crystal & space group & case & theory & atomic volume [Å^3/atom] \\
\hline
Nb$_8$Ag & #139 & +1% biaxial strain in the (001) plane & PBEsol & 18 \\